CaTlInCl4 (space group Cm) by r2SCAN -> V/N 30.8 Å3/atom
CoPS (space group Pmn21), +1% uniaxial strain along [100] by MS-PBEl -> V/N 13.5 Å3/atom
SnCdSeTe (space group P63mc) by BEEF-vdW -> V/N 36.7 Å3/atom
Cd<sub>4</sub>SSe<sub>2</sub>Te (space group P2/m) by HISS -> V/N 23.4 Å3/atom